Simulation summary

r2SCAN meta-GGA run on CoIr2Ge4 (C2/m) finished: crystal density = 11.46 g cm⁻³, average nearest-neighbor distance ⟨d_NN⟩ = 2.431 angstrom, a-axis lattice constant = 12.41 angstrom, lattice constant b = 3.006 angstrom, c-axis lattice parameter = 6.292 angstrom, β angle of the conventional unit cell = 115.0 degrees
r2SCAN meta-GGA run on Ti8Ge (I4/mmm) finished: electronic density of states near the Fermi level (within about 0.2 eV) = 1.126 states/eV per atom
TM run on MnFeCoPt (I-4m2) (remark: not the ground state) finished: electronic density of states near the Fermi level (within about 0.2 eV) = 1.099 states/eV per atom, mean magnitude of the group velocity on the Fermi surface = 2.728 10⁵ m/s, spin polarization around the Fermi energy = 20.34 %, maximum atom-resolved spin moment = 2.341 μ_B
r²SCAN-L run on CaMg5Se6 (C2/m) finished: hole effective mass (harmonic mean over directions) = 0.436 m_0